Computed values

| formula | symmetry | system | functional | result | experiment |
|---|---|---|---|---|---|
| Ta5AgIn4 | P4/mmm | at 16 GPa | PET-OMAD-S (machine-learned potential) | volume 16.9 Å³ per atom | - |
| AgP3O8 | C2/m | - | PBEsol | static permittivity 7.4 | - |
| KCuC₂N₂ | R3̄m | - | HSE06 | density 1.747 g/cm³; mean distance to the nearest neighbour 1.569 Å; lattice constant c 26.78 Å; mean distance from the Cu site to its 2 nearest neighbours 1.859 Å | KCuC2N2 (P21/c): density 2.38 g/cm³ |
| Al₄BN₄As | R3m | - | MACE-MPA-0 (machine-learned potential) | bulk modulus 133 GPa | - |
| Mg₇Ga | P6̄m2 | - | PBEsol | bulk modulus 40 GPa | - |
| Co₄Al₃Ge | P4/mmm | pressurized to 10 GPa | HSEsol | calculated band gap 0.00 eV | - |
| C₃H₇NO₂Te | P2₁2₁2₁ | - | HSE12s | calculated band gap 4.46 eV | - |
| YScSe₂O₆F₂ | Pm | (010) in-plane biaxial strain of +0.8% | PBEsol | volume 15.5 Å³ per atom | - |
| ordered Hf₀.₅Zr₀.₅Se₁.₅Te₀.₅ | Pm | - | rev-vdW-DF2 | density of states within about 0.2 eV of the Fermi level 0.148 states/eV per atom | - |
| HgMg₂S₂Te | P3m1 | uniaxial [0001] strain of +0.5% | PET-OMAD-S (machine-learned potential) | volume 26.5 Å³ per atom | - |
| PdCo₃SiGe₃ | Cm | (100) in-plane biaxial strain of -0.8% | r2SCAN | volume 13.4 Å³ per atom | - |
| ScInS3 | P2/m | - | SevenNet-0+D3(BJ) (machine-learned potential) | volume 25.4 Å³ per atom | - |